Computed values

Task: estimate the PET-MAD-S 1.6 (machine-learned potential) result for Al$_{2}$InBAs$_{4}$ [Amm2, orthorhombic].
Answer: elastic Debye temperature θ$_{D}$ 362.2 K

Task: estimate the PBEsol+SOC result for TaAu2 [P6/mmm].
Answer: elastic Debye temperature θ$_{D}$ 256.6 K

Task: estimate the DFT (PBEsol) result for MgSr$_{5}$N$_{2}$Sb$_{2}$ [I4/mmm, tetragonal].
Answer: elastic Debye temperature θ$_{D}$ 334.6 K

Q: What does PET-OMAD-S (machine-learned potential) give for Si$_{6}$CSn$_{5}$ [C2, monoclinic]?
A: The elastic Debye temperature θ$_{D}$ is 321.6 K.

Q: What does DFT (PBEsol) give for GaSbAs2 [R-3m]?
A: The elastic Debye temperature θ$_{D}$ is 298.4 K.

Task: estimate the CAM-B3LYP result for AuAgSr$_{2}$O$_{4}$ [C2/m, monoclinic].
Answer: elastic Debye temperature θ$_{D}$ 303.4 K

Task: estimate the DFT (PBEsol) result for GaPd$_{2}$La [R$\bar{3}$m, rhombohedral].
Answer: elastic Debye temperature θ$_{D}$ 234.6 K

Task: estimate the DFT (PBEsol) result for RuNb$_{3}$CN$_{2}$ [Immm, orthorhombic].
Answer: elastic Debye temperature θ$_{D}$ 569.8 K

Task: estimate the DFT (r2SCAN) result for Rb$_{2}$KCsTe$_{2}$ [P$\bar{3}$m1, trigonal].
Answer: elastic Debye temperature θ$_{D}$ 117.9 K

Task: estimate the SevenNet-l3i5 (machine-learned potential) result for RuIrO$_{4}$ [Cmmm, orthorhombic] ((1,1) superlattice).
Answer: elastic Debye temperature θ$_{D}$ 431.5 K

Task: estimate the DFT (PBEsol) result for LuSbO$_{4}$ [P2/c, monoclinic].
Answer: elastic Debye temperature θ$_{D}$ 383.7 K

Task: estimate the DFT (r2SCAN) result for InTaTi$_{2}$ [P4/mmm, tetragonal].
Answer: elastic Debye temperature θ$_{D}$ 319.6 K